Computed values

Within harmonic transition-state theory on rev-vdW-DF2, the reaction SiH<sub>3</sub>CH<sub>3</sub>* → CH<sub>3</sub>* + SiH<sub>3</sub>* on Si-terminated C54-TiSi<sub>2</sub>(111) precovered with 3.7 N(CH<sub>3</sub>)<sub>2</sub> per nm² (surface cell area 1.36 nm²) (remark: this method missed its lab check on clean surfaces' barriers; the layer rearranges into a higher form than its reference, and a lower one may exist) is found to have a log10 of the forward rate constant in s⁻¹ at 200 °C of -9.0, a log10 of the forward rate constant in s⁻¹ at 300 °C of -5.7, a log10 of the forward rate constant in s⁻¹ at 400 °C of -3.3, a base-10 logarithm of the per-site reverse rate constant in s⁻¹ at 300 °C and unit coverages of -0.1 and a log10 γ (reaction probability per gas-phase collision with the surface, no blocking by the layer, 300 °C) of -18.3.
the reaction MoF6* → MoF5* + F* on Si-terminated tetragonal MoSi2(112) precovered with 7.3 H per nm² (1.24 nm² cell) was studied in harmonic transition-state theory on optB88-vdW//rev-vdW-DF2 (remark: the same calculation in rev-vdW-DF2 missed its lab check on clean surfaces' barriers; the layer rearranges into a higher form than its reference, and a lower one may exist; a ligand has nearly left the adsorbed molecule; the surface itself rearranges; the saddle is mainly another motion than the bond's breaking; may be too fast, as any rise to the separated fragments isn't counted), where its log10 of the forward rate constant in s⁻¹ at 200 °C equals 8.8, its log10 of the forward rate constant in s⁻¹ at 300 °C equals 9.4 and its log10 of the forward rate constant in s⁻¹ at 400 °C equals 9.9.
Within harmonic transition-state theory on r²SCAN+rVV10//rev-vdW-DF2, cleavage of hydrogen from surface-bound C<sub>2</sub>H<sub>5</sub>, with C<sub>2</sub>H<sub>4</sub> and H both staying adsorbed, on Mo<sub>5</sub>Si<sub>3</sub>(110) terminated by silicon (remark: the same calculation in rev-vdW-DF2 missed its lab check on barriers) is found to have a log10 of the forward rate constant in s⁻¹ at 200 °C of 1.0, a log10 of the forward rate constant in s⁻¹ at 300 °C of 3.0, a log10 of the forward rate constant in s⁻¹ at 400 °C of 4.4 and a base-10 logarithm of the per-site reverse rate constant in s⁻¹ at 300 °C and unit coverages of -1.1.
the reaction AlH2(EtCp)* → AlH(EtCp)* + H* on Al-terminated NiAl(100) was studied in harmonic transition-state theory on optB88-vdW//rev-vdW-DF2 (remark: the same calculation in rev-vdW-DF2 missed its lab check on barriers; an adsorbate's ring lies on the surface, and has nearly left its metal), where its log10 of the forward rate constant in s⁻¹ at 200 °C equals 6.7, its log10 of the forward rate constant in s⁻¹ at 300 °C equals 7.9, its log10 of the forward rate constant in s⁻¹ at 400 °C equals 8.8 and its base-10 logarithm of the per-site reverse rate constant in s⁻¹ at 300 °C and unit coverages equals 6.2.